First-principles data

formula & system & functional & remark & result \\
\hline
BP (space group F-43m) doped with Te to 1.3×10²¹ cm⁻³ (3.12% substitution of P) & without spin-orbit coupling, periodic arrangement of neutral dopant atoms, undoped bulk r2SCAN cell dimensions & LAK on r2SCAN geometries & the same calculation in HSE06 missed its lab check & optical effective mass for the same electron doping modeled by a rigid Fermi-level shift in the undoped host 0.416 m₀; unscreened free-carrier plasma energy from rigid filling of the undoped host's conduction bands to the same electron concentration 2.11 eV \\
2H-MoSe2 (P63/mmc) with Sb on 2.08% of the Se sites (6.7×10²⁰ cm⁻³) & bulk layered crystal, periodic array of neutral dopants, at the undoped r2SCAN+rVV10 lattice, no spin-orbit coupling & r2SCAN on r2SCAN+rVV10 geometries & the same calculation in HSE06 missed its lab check; the sampled k-points may miss some valleys & hole optical mass in the jellium-doped pure host at equal carrier density 1.00 m₀; unscreened free-carrier plasma energy of the dopant-free host under p-type jellium doping to the same carrier concentration 0.961 eV \\
BAs (space group F-43m) doped with Zn to 1.1×10²¹ cm⁻³ (3.12% substitution of B) & without spin-orbit coupling, periodic arrangement of neutral dopant atoms, undoped bulk r2SCAN cell dimensions & TASK on r2SCAN geometries & the same calculation in HSE06 missed its lab check & rigid-band m*$_{opt}$ of the dopant-free host at matched hole concentration 0.311 m₀; unscreened intraband plasma energy ħω_p of the dopant-free host with the Fermi level rigidly shifted to the same hole density 2.25 eV \\
bulk AlP (F-43m) in which 3.12% of the aluminum sites are occupied by magnesium (impurity density 7.6×10²⁰ cm⁻³) & without spin-orbit coupling, periodic arrangement of neutral dopant atoms, undoped bulk r2SCAN cell dimensions & TASK on r2SCAN geometries & the same calculation in HSE06 missed its lab check & rigid-band m*$_{opt}$ of the dopant-free host at matched hole concentration 0.631 m₀; unscreened intraband plasma energy ħω_p of the dopant-free host with the Fermi level rigidly shifted to the same hole density 1.29 eV \\
InAlP$_{2}$ in the P-4m2 structure with 3.12% substitution of In by Zn (3.4×10²⁰ cm⁻³) & neutral dopants arranged periodically in an ordered alloy, fixed undoped r2SCAN cell, without spin-orbit interaction & TASK on r2SCAN geometries & the same calculation in HSE06 missed its lab check & rigid-band m*$_{opt}$ of the dopant-free host at matched hole concentration 0.580 m₀; unscreened intraband plasma energy ħω_p of the dopant-free host with the Fermi level rigidly shifted to the same hole density 0.899 eV \\
AlP (F-43m) with Be on 6.25% of the Al sites (1.5×10²¹ cm⁻³) & periodic array of neutral dopants, at the undoped r2SCAN lattice, no spin-orbit coupling & LAK on r2SCAN geometries & the same calculation in HSE06 missed its lab check & rigid-band m*$_{opt}$ of the dopant-free host at matched hole concentration 0.692 m₀; unscreened intraband plasma energy ħω_p of the dopant-free host with the Fermi level rigidly shifted to the same hole density 1.74 eV \\
InAlP2 (P-4m2) with Si on 12.5% of the In sites (1.4×10²¹ cm⁻³) & ordered alloy, periodic array of neutral dopants, at the undoped r2SCAN lattice, no spin-orbit coupling & HSE06 on r2SCAN geometries & this method missed its lab check; the sampled k-points may miss some valleys & optical effective mass of the undoped host with the same number of electrons added in a jellium background 0.430 m₀; unscreened Drude plasma energy with the dopants replaced by jellium at the same free-electron density 2.09 eV \\
InAlP$_{2}$ in the P-4m2 structure with 3.12% substitution of Al by Be (3.4×10²⁰ cm⁻³) & neutral dopants arranged periodically in an ordered alloy, fixed undoped r2SCAN cell, without spin-orbit interaction & TASK on r2SCAN geometries & the same calculation in HSE06 missed its lab check & hole optical mass in the jellium-doped pure host at equal carrier density 0.581 m₀; unscreened free-carrier plasma energy of the dopant-free host under p-type jellium doping to the same carrier concentration 0.898 eV \\